First-principles data

1. Sr₃TiO₅ (space group I4/mcm): r2SCAN modulus of rigidity (G) 48.3 GPa, Young's modulus 121 GPa, Poisson's ratio 0.26, ρ 4.77 g/cm3, bulk modulus −V(∂P/∂V) 82.6 GPa, elastic anisotropy index Aᵁ 0.14
2. CuGaCr₄Te₈ (space group F4̄3m): r2SCAN+rVV10 modulus of rigidity (G) 28.0 GPa, Young's modulus 72.8 GPa, Poisson's ratio 0.30, ρ 6.28 g/cm3, bulk modulus −V(∂P/∂V) 61.0 GPa, elastic anisotropy index Aᵁ 0.09